Computed values

r2SCAN meta-GGA predicts that an O atom (bonded to 1 In and 2 Ga at 1.87 to 2.08 Å) in a-InGaO (In:Ga = 1:5) (pristine, quenched model 3) (remark: such values missed their lab check; a learned potential made the glass) has a ¹⁷O quadrupolar coupling constant C_Q of 6.31 MHz and a quadrupolar asymmetry parameter η$_Q$ of 0.28.
HSE06 on r2SCAN+rVV10 geometries gives (Mg, Si) co-doped layered hexagonal GaN with 16.7% Mg and 16.7% Si on the cation sites, layers held flat (epitaxially strained to the (0001) plane of the wurtzite phase at -2% biaxial strain, single Ga$_{32}$Mg$_8$Si$_8$N$_{48}$ SQS) (remark: not checked against measurements) an energy difference from the wurtzite film, E − E$_{film}$(wurtzite) of 616.7 meV per formula unit.
r2SCAN ΔSCF on r2SCAN+rVV10 geometries gives an O atom (in C2H6GaO3; bonded to O and C) of the adsorbed product of the step O-GaMe2* + O3 → O-GaMe(OOOMe)* (earlier: GaMe3 binds at O-H and loses Me as CH4) on hydroxylated β-Ga$_2$O$_3$(010) surface with 5.8 terminal and 5.8 bridging OH groups per nm² (at a coverage of 0.73/nm²) (remark: its lab check passed, but had no case like this; the product may have lower forms; less sure, as electrons probably drifted into a level that the hole pulls down) an O 1s core ionization energy (relative to the vacuum level of the surface with no adsorbate, calibrated using one experimental peak) of 538.82 eV, an O 1s BE shift from the substrate signal of 3.08 eV and a final-state (screening) contribution to the O 1s binding energy shift from the substrate line of 0.75 eV.
rev-vdW-DF2 predicts that bilayer GaSe-type Ga$_2$SeTe, AbbA CbbC stacking, top layer flipped relative to the bottom one so that Se faces Se, top layer Se-Ga-Ga-Te from the bottom (atomic planes listed from the bottom, A/B/C for anions and a/b/c for cations) (remark: not checked against measurements) has a valence band maximum with respect to the top-surface vacuum level of -5.121 eV and a conduction band edge E$_c$ relative to the vacuum level on the upper side of -4.255 eV.
ωB97M-V//r2SCAN+rVV10 with a CCSD(T) cluster correction gives the reaction AsH3(g) + Cl* → AsH2* + HCl(g) (exchange with a surface group; the two bonds swap partners) at a surface Sn atom next to Ge on Cl-terminated Ge(001)-(2×1) (2.56 nm² surface cell) (remark: not checked against measurements) a reactant adsorption energy (negative if bound) of -0.24 eV, a reaction energy ΔE, separated reactants → separated products of -0.19 eV, a reaction energy ΔE, separated reactants → adsorbed products (before desorption) of -0.28 eV and a desorption energy E$_{des}$ (gaseous product) of 0.10 eV.
RPBE//rev-vdW-DF2 predicts that the surface reaction Ru(CH$_2$CHCHCH$_2$)(CO)$_3$(ads) → Ru(CH$_2$CHCHCH$_2$)(CO)$_2$(ads) + CO(ads) on NH-covered Ru(0001) (7.5 NH per nm²) (surface cell area 1.59 nm²) (remark: the layer has a lower arrangement that the search missed) has an E$_{TS}$ − E(gas-phase reactant) of 0.24 eV.
rev-vdW-DF2 predicts that H in place of one Si atom in the top plane of the Si-terminated TaSi2(10-12) surface (H sits at the side of the vacancy, whose formation is included) has a height h of H above the top atoms of the bare surface of 0.15 Å, a H off-centering distance of 1.60 Å, a distance from the hydrogen atom to its nearest tantalum neighbor of 1.95 Å, a QTAIM charge of H of -0.51 e and a maximal displacement magnitude among host atoms of 0.09 Å.
r2SCAN meta-GGA gives beryllium diffusing by the vacancy mechanism in pentatitanium trisilicide (P6$_3$/mcm) (substituting for Ti, as a complex with a vacant Ti site) (remark: not checked against measurements) a binding energy of the solute–vacancy pair (positive values mean binding) of 0.08 eV.
r2SCAN meta-GGA predicts that InAs (F-43m) at a substitutional P doping level of 5.6×10²⁰ cm⁻³ (As-site dopant fraction x = 3.12%) (periodic doping, neutral charge state, lattice vectors held at pristine r2SCAN+rVV10 values, SOC off) (remark: the same calculation in HSE06 missed its lab check) has a calculated bandgap shift upon doping, measured between the host-like band edges of 0.010 eV.
rev-vdW-DF2 predicts that CH$_2$C adsorbed on the Al-terminated Al$_3$Ti(110) surface pre-covered by 10.7 C nm⁻² (surface cell area 1.4 nm²) (remark: this method missed its lab check on clean surfaces; the surface itself rearranges; the layer rearranges into a lower form than its reference; the layer has a lower arrangement that the search missed; may include a further rebuilding of the surface) has a formation energy (reference species: CH$_4$(g), H$_2$(g)) of 1.62 eV.
r2SCAN+rVV10 predicts that the reaction N-H* + Y(MeCp)3 → N-Y(MeCp)2* + MeCpH (first ligand exchange) on β-Si$_3$N$_4$(0001) slab with 6.0 NH$_2$ and 6.0 NH surface sites per nm² (1.50 nm² supercell) has a ZPVE correction to ΔE‡ referenced to the adsorbed reactants of -0.14 eV, a ZPE contribution to the barrier height measured from the separated reactants of -0.12 eV, a change in zero-point energy upon adsorption, before any reaction of 0.02 eV and a ZPE contribution to ΔE$_{rxn}$ (separated products relative to separated reactants) of -0.07 eV.
CCSD(T) with measured sublimation enthalpies and rev-vdW-DF2's formation energy of the solid predicts that the reaction Sc(Me-amd)Cp2(g) + 3/2 SiCl4(g) → ScSi(s) + 1/2 SiCl2(g) + 7 C2H2(g) + N2(g) + 5 HCl(g) (Me-amd: N,N'-dimethylacetamidinate) has a reaction enthalpy at 298 K of 21.00 eV.
r2SCAN meta-GGA predicts that the nitrogen–nitrogen complex (N$_{\mathrm{i}}$–N$_{\mathrm{i}}$) in aluminium nitride (charge 0, C1 symmetry, local vibrational mode: the 2nd highest of 3, mainly a stretch of N-N) has a harmonic vibrational frequency of 1197 cm⁻¹, an ω$_{harm}$ (¹⁴N → ¹⁵N at both defect N sites) of 1173 cm⁻¹ and a harmonic vibrational wavenumber after ¹⁴N → ¹⁵N isotopic substitution of one N atom 1.39 Å from the defect's N of 1184 cm⁻¹.
ωB97M-V without VV10//ωB97X-D3(BJ) gives gaseous Pt(OH)(Me-amd) (name: (N,N'-dimethylacetamidinato)(hydroxo)platinum) (remark: not checked against measurements) a mean static electronic polarizability ⟨α⟩ of 16.2 Å³.
PBEsol on rescaled r2SCAN geometries gives the N_i-O_i defect pair in ruthenium monoaluminide (Pm-3m) (CsCl prototype, 108 atoms in the defect-free supercell) (remark: not checked against measurements; the interaction reaches far, so further shells and periodic images may matter) a binding energy of the lowest-energy configuration found (positive = attractive) of -0.094 eV.
PBEsol on HSE06 geometries predicts that the silicon–oxygen complex (Si$_{\mathrm{C}}$–O$_{\mathrm{i}}$) in 4H-carborundum (4H polytype, charge +1, spin 1/2, on the quasi-cubic site of C, about C1 symmetry, nucleus: C with 4 Si at 1.89 to 1.91 Å, 2.88 Å from the atom with the most spin) (remark: this charge is never the stable one) has an isotropic ¹³C hyperfine coupling constant of 70.9 MHz, a b(¹³C) (where A∥ = a + 2b) of 13.0 MHz and a N↑ − N↓ in the atom's Voronoi cell of 0.143 electrons.
PBEsol on r2SCAN geometries gives dissolved Li in RhAl (Pm-3m) (rich limits set by the pure elements or spontaneous vacancies, ignoring other compounds) (remark: the same calculation in r2SCAN missed its lab check; may not be converged with the cell's size; this route is in doubt) an equilibrium E$_a$ for Al-vacancy-assisted diffusion from the ground-state site, Rh-rich of 2.46 eV and an equilibrium activation energy Q for diffusion via Al vacancies in the Al-rich limit, measured from its lowest-energy site of 5.00 eV.
HSE06 on r2SCAN geometries predicts that an H atom (of a hydroxyl; nearest O at 1.037 and 1.50 Å; its O has Ga at 1.88 Å (which has 4 O), Zn at 1.98 Å (4 O)) at interstitial H (charge +1; as a hydroxyl; nearest metals Ga at 2.3 Å, Zn at 2.4 Å, Ga at 2.4 Å, Ga at 2.6 Å and Zn at 2.7 Å) in a-GaZnO (Ga:Zn = 1:2) (remark: such values missed their lab check, which had only other elements; a learned potential made the glass) has a ²H NMR quadrupolar coupling parameter C_Q of 0.120 MHz and a quadrupolar asymmetry parameter η$_Q$ of 0.17.
PBE0-D3(BJ)/SMD//B3LYP-D4 predicts that the aqueous cleavage of the Si-O bond of Si(CH3)F2-OSiH3 (a cluster model of a low-k organosilicate) by water (3 further explicit waters, in pure water, associative path) (remark: this method missed its lab check) has a relative Gibbs energy of the pre-reactive complex (25 °C, separated reactants as zero) of 24.3 kJ mol⁻¹, a Gibbs free energy change at 25 °C from the separated reactants to transition state 1 (Si-O bond-forming step) of 49.2 kJ mol⁻¹, a Gibbs energy of the addition intermediate at 25 °C measured from the isolated reactants of 46.2 kJ mol⁻¹, a G(TS2) − ΣG(isolated reactants) for Si–O bond breaking with 3 H transfers at 25 °C of 70.2 kJ mol⁻¹ and a ΔG of the product complex vs. separated reactants (25 °C) of 24.6 kJ mol⁻¹.
r2SCAN meta-GGA predicts that an O atom (bonded to 4 In; 3.87 Å from the defect) at an O vacancy holding two H (charge 0; as two H on metals; the missing O was bonded to 3 In and 1 Ga; nearest metals Ga at 1.8 Å, In at 2.3 Å, In at 2.4 Å, In at 2.5 Å and In at 3.6 Å) in amorphous In-Ga-Zn oxide (In:Ga:Zn = 10:1:1) (remark: such values missed their lab check; a learned potential made the glass; includes a lasting rearrangement of the glass) has a ¹⁷O quadrupolar coupling constant C_Q of -2.68 MHz and a quadrupolar asymmetry parameter η$_Q$ of 0.82.
r2SCAN+rVV10 predicts that Nb_6 supported on non-terminated Si(100) with a p(2×2) buckled-dimer structure (remark: this method missed its lab check; reactions weren't searched for, so a lower one may exist) has an energy of the configuration with broken surface bonds relative to the lowest-energy intact one of -1.14 eV.
r2SCAN on HSE06 geometries gives the aluminum–titanium complex (Al$_{\mathrm{Zr}}$–Ti$_{\mathrm{Hf}}$) in ordered Hf$_{0.5}$Zr$_{0.5}$O$_2$ (Pc) (polar orthorhombic phase, Hf and Zr in alternate (001) planes, charge 0, spin 1/2, about C1 symmetry, nucleus: Hf with 7 O at 2.00 to 2.31 Å, 2.31 Å from the atom with the most spin) (remark: a lower, rearranged state exists) a N↑ − N↓ in the atom's Voronoi cell of -0.008 electrons.
r2SCAN meta-GGA predicts that an O atom (bonded to 1 In and 2 Ga; 2.57 Å from the defect) at an O vacancy (charge +2; the missing O was bonded to 2 In, 1 Ga and 1 Zn; nearest metals Zn at 2.2 Å, In at 2.3 Å, In at 2.3 Å, Ga at 2.9 Å and Ga at 3.2 Å) in amorphous oxide with a metal composition of In:Ga:Zn = 1:3:2 (remark: not checked against measurements; a learned potential made the glass; without the cell's charged background, about 0.2 eV higher per unit of positive charge; with the core hole its sign may differ) has an initial-state contribution to the O 1s binding energy shift from the average over O atoms in the defect-free film of 0.77 eV and an initial-state chemical shift of the O 1s XPS binding energy from the same atom's defect-free value of 0.56 eV.
LC-ωPBE-D3(BJ)/SMD//B3LYP-D4 predicts that H$_3$PO$_4$ attack on the Si-O bond of the cluster Si(OH)$_3$-OCH$_3$ representing deposited SiO$_2$, aqueous phase (explicit solvation by 3 further H2O, 1 mol dm⁻³ etchant, by an associative mechanism) (remark: this method missed its lab check; the change with temperature is unreliable) has a log10 k (Eyring, per bond, k in s⁻¹, 80 °C, 1 M etchant) of 1.7 and a log10 k (Eyring, per bond, k in s⁻¹, 160 °C, 1 M etchant) of 1.7.